| crystal | system | method | remark | result |
|---|---|---|---|---|
| amorphous InZnO_x (In/Zn = 5/1) | O atom (bonded to 3 In at 2.06 to 2.15 Å), defect-free, melt-quenched sample 7 | HSE06 on r2SCAN geometries | such values missed their lab check; a learned potential made the glass | ¹⁷O C_Q 5.55 MHz |
| amorphous In2O3 | O atom (neighbours In at 2.08 Å (which has 5 O), In at 2.16 Å (5 O), In at 2.23 Å (5 O), In at 2.24 Å (4 O); 2.61 Å from the defect) at an O vacancy (charge 0; the missing O was bonded to 4 In; nearest metals In at 1.7 Å, In at 2.0 Å, In at 2.3 Å, In at 2.7 Å and In at 3.4 Å) | LAK on r2SCAN geometries | such values missed their lab check; a learned potential made the glass | ¹⁷O C_Q -1.65 MHz; quadrupolar asymmetry 0.48 |
| amorphous GaZnO_x (Ga/Zn = 1/2) | O atom (bonded to 2 Ga and 1 Zn at 1.85 to 2.02 Å), defect-free, melt-quenched sample 5 | HSE06 on r2SCAN geometries | such values missed their lab check; a learned potential made the glass | ¹⁷O C_Q -4.38 MHz |
| amorphous In-Ga oxide (In:Ga = 2:1) | O atom (bonded to 2 In and 2 Ga at 2.03 to 2.29 Å), defect-free, quenched sample 4 | r²SCAN | such values missed their lab check; a learned potential made the glass | ¹⁷O C_Q 2.71 MHz; quadrupolar asymmetry 0.80 |
| Ga2O3 in the amorphous state | O atom (bonded to 3 Ga at 1.85 to 1.88 Å) (the higher in coupling of 2 such), defect-free, melt-quenched sample 8 | HSE06 on r2SCAN geometries | such values missed their lab check; a learned potential made the glass | ¹⁷O C_Q 5.60 MHz |
| amorphous In-Ga-Zn oxide (In:Ga:Zn = 5:1:6) | O atom (bonded to 1 In, 1 Ga and 2 Zn; 3.38 Å from the defect) at an O vacancy (charge +2; the missing O was bonded to 4 Zn; nearest metals Zn at 2.0 Å, Zn at 2.1 Å, Zn at 2.1 Å, Zn at 2.3 Å and Ga at 3.3 Å) | LAK on r2SCAN geometries | such values missed their lab check; a learned potential made the glass; the sign means little, as η is near 1 | ¹⁷O C_Q 1.36 MHz |
| amorphous In-Ga-Zn oxide (In:Ga:Zn = 1:3:2) | O atom (bonded to 1 In and 2 Ga at 1.84 to 2.22 Å), defect-free, quenched sample 8 | r²SCAN | such values missed their lab check; a learned potential made the glass | ¹⁷O C_Q 4.27 MHz; quadrupolar asymmetry 0.31 |
| amorphous InZnO_x (In/Zn = 2/1) | O atom (bonded to 4 In; 3.90 Å from the defect) at interstitial H (charge -1; as H on metal; nearest metals In at 1.8 Å, Zn at 2.2 Å, Zn at 2.5 Å, In at 2.7 Å and In at 3.0 Å) | HSE06 on r2SCAN geometries | such values missed their lab check; a learned potential made the glass; usually not the lowest form at this charge; includes a lasting rearrangement of the glass | ¹⁷O C_Q 1.88 MHz |